Computed values

MoWTaTi [Cmm2, orthorhombic] by GGA-PBEsol (remark: without LO-TO splitting) → ω_max(Γ) 242 1/cm
TaGe2 [P6222], +2.25% shear strain between [0001] and [1-100] by r²SCAN (remark: without LO-TO splitting) → ω_max(Γ) 250 1/cm
Hg2Mg4Se4TeS [Cm, monoclinic] by r²SCAN (remark: without LO-TO splitting) → ω_max(Γ) 336 1/cm
HfZnN2 [R-3m, rhombohedral] by GGA-PBEsol (remark: without LO-TO splitting) → ω_max(Γ) 628 1/cm
VLi3Se2Te2 [Cmm2, orthorhombic] by r²SCAN (remark: without LO-TO splitting) → ω_max(Γ) 422 1/cm
Al3Rh2 [P-3m1, trigonal], on the lattice of Pt2Al3 by MACE-MPA-0 (machine-learned potential) (remark: without LO-TO splitting) → ω_max(Γ) 306 1/cm
AlInSc5N7 [R3m, rhombohedral] by r²SCAN (remark: without LO-TO splitting) → ω_max(Γ) 701 1/cm
CaMgVI6 [P312], +1% biaxial strain in the (0001) plane by MACE-MPA-0+D3(BJ) (machine-learned potential) (remark: without LO-TO splitting) → ω_max(Γ) 231 1/cm
Al2Cu3Ag [Cmmm, orthorhombic] by SevenNet-0 (machine-learned potential) (remark: without LO-TO splitting) → ω_max(Γ) 312 1/cm
B5P2AsBi2 [C2], at 20 GPa by GGA-PBEsol (remark: without LO-TO splitting) → ω_max(Γ) 880 1/cm
ordered Sr2Zn0.5Cd0.5Bi2 [Cm, monoclinic] by MACE-MPA-0 (machine-learned potential) (remark: without LO-TO splitting) → ω_max(Γ) 129 1/cm
Pd2B [Pnnm], +2% uniaxial strain along [001] by HSE06 (remark: without LO-TO splitting) → ω_max(Γ) 566 1/cm
NbBiBa2O6 [C2/m, monoclinic] by MACE-MPA-0+D3(BJ) (machine-learned potential) (remark: without LO-TO splitting) → ω_max(Γ) 721 1/cm
In4AuPd2 [C2/m, monoclinic], +3% shear strain between [010] and [001] by r²SCAN (remark: doubtful: the k-mesh, or the interpolation on it, may be too coarse; without LO-TO splitting) → ω_max(Γ) 167 1/cm
PbK2Se2 [P-3m1, trigonal] by GGA-PBEsol (remark: without LO-TO splitting) → ω_max(Γ) 166 1/cm
Ba2STe [R-3m] by r²SCAN (remark: without LO-TO splitting) → ω_max(Γ) 172 1/cm